{"formula": "W2CoNi", "sg": "Pmm2", "xc": "HSE06", "bulk modulus B [GPa]": 303}
{"formula": "CsRbAu2Br2F4", "sg": "Cm", "xc": "PBEsol", "bulk modulus B [GPa]": 9}
{"formula": "Ag₄Sn₂S₂Te₃Se", "sg": "P1", "xc": "PET-OMat-S (machine-learned potential)", "bulk modulus B [GPa]": 40}
{"formula": "IrSb", "sg": "P6₃/mmc", "xc": "PET-OMAD-S (machine-learned potential)", "bulk modulus B [GPa]": 170}
{"formula": "InB₄N₅", "sg": "I4̄m2", "xc": "SevenNet-l3i5 (machine-learned potential)", "bulk modulus B [GPa]": 227}
{"formula": "Cs₃RbTeHI", "sg": "I4mm", "xc": "PET-MAD-S 1.6+D3(BJ) (machine-learned potential)", "bulk modulus B [GPa]": 12}
{"formula": "BeCd₂STe₂", "sg": "Cm", "xc": "PBEsol", "bulk modulus B [GPa]": 53}
{"formula": "MgGa2GeN4", "sg": "Pmm2", "xc": "LDA", "bulk modulus B [GPa]": 176}
{"formula": "MoPdNi₄", "sg": "F4̄3m", "xc": "PBEsol", "bulk modulus B [GPa]": 253}
{"formula": "diamond (C)", "xc": "PET-OMAD-S (machine-learned potential)", "bulk modulus B [GPa]": 424, "experiment": "bulk modulus = 443 GPa (diamond)"}
{"formula": "TlKF₂", "sg": "R3̄m", "xc": "PBEsol", "bulk modulus B [GPa]": 36}
{"formula": "In₃PAsSb", "sg": "P3m1", "xc": "r2SCAN", "bulk modulus B [GPa]": 54}
{"formula": "Sn₇S₂Se₂Te₃", "sg": "R3̄m", "xc": "PBEsol", "bulk modulus B [GPa]": 53}
{"formula": "Sr₂ScO₄", "sg": "I4/mmm", "xc": "HSE12s", "bulk modulus B [GPa]": 115}
{"formula": "Sr₂SH₂", "sg": "I4/mmm", "xc": "N12", "bulk modulus B [GPa]": 46}
{"formula": "AgInSn₂", "sg": "P4/mmm", "xc": "PET-MAD-S 1.6 (machine-learned potential)", "bulk modulus B [GPa]": 47}
{"formula": "Zr₃PdPtNiAl₃", "sg": "P6̄", "xc": "MACE-MPA-0 (machine-learned potential)", "bulk modulus B [GPa]": 133}
{"formula": "Na₂Li₂Ca₄SbAsP₂", "sg": "Pm", "xc": "PET-MAD-S 1.6 (machine-learned potential)", "bulk modulus B [GPa]": 37}
{"formula": "ordered Ge₀.₅Si₀.₅S₂", "sg": "I4̄", "xc": "PET-OMat-S (machine-learned potential)", "bulk modulus B [GPa]": 21}
{"formula": "Ta2W3Mo", "sg": "Amm2", "xc": "EAM (force field)", "bulk modulus B [GPa]": 254}
{"formula": "HfRuCoSi", "sg": "F4̄3m", "xc": "PBEsol", "bulk modulus B [GPa]": 224}
{"formula": "Bi₇SbSe₁₂", "sg": "Pm", "xc": "PET-OMat-S+D3(BJ) (machine-learned potential)", "bulk modulus B [GPa]": 39}
{"formula": "AsAt₃", "sg": "R3̄", "xc": "PET-MAD-S 1.6+D3(BJ) (machine-learned potential)", "bulk modulus B [GPa]": 10}
{"formula": "Al₇P₂Sb₅", "sg": "R3m", "xc": "PBEsol", "bulk modulus B [GPa]": 60}
{"formula": "NbRuO₄", "sg": "Cmmm", "xc": "PBEsol", "bulk modulus B [GPa]": 258}
{"formula": "Sc₉NiPd₂", "sg": "Immm", "xc": "PBEsol", "bulk modulus B [GPa]": 73}
{"formula": "PbMgCd₂TeSSe₂", "sg": "P1", "xc": "PBEsol", "bulk modulus B [GPa]": 30}
{"formula": "CuBi₃O₆", "sg": "P2/m", "xc": "MACE-MPA-0 (machine-learned potential)", "bulk modulus B [GPa]": 82}
{"formula": "In₇P₆Sb", "sg": "R3m", "xc": "PET-OMAD-S (machine-learned potential)", "bulk modulus B [GPa]": 60}
{"formula": "ZrTiZnN", "sg": "P2/m", "xc": "HSE06", "bulk modulus B [GPa]": 137}
{"formula": "Sc₂Sn₂O₇", "sg": "C2/m", "xc": "MACE-MPA-0 (machine-learned potential)", "bulk modulus B [GPa]": 108}
{"formula": "K₂H₂Se", "sg": "C2/c", "xc": "MACE-MPA-0 (machine-learned potential)", "bulk modulus B [GPa]": 13}